DFT results

ScPtHg (space group F-43m) / DFT-r2SCAN / B_0 106 GPa
PtAu2Zn2 (space group I4/mmm, no. 139), non-spin-polarized / DFT-r2SCAN / B_0 158 GPa
Li4CaEuSi2 (space group R-3m, no. 166) / r2SCAN+rVV10 / B_0 43 GPa
Al3CrO6 (space group R-3c) / r2SCAN+U / B_0 251 GPa
SmMgTl (space group P-62m, no. 189) / DFT-PBE / B_0 52 GPa
IrAu3Zn4 (space group R3, no. 146) / DFT-r2SCAN / B_0 139 GPa
RbTaO3 (rubidium tantalate) (space group P4mm, no. 99) / DFT-r2SCAN / B_0 66 GPa
LiAuF6 (lithium hexafluoroaurate) (space group R-3, no. 148) / DFT-r2SCAN / B_0 25 GPa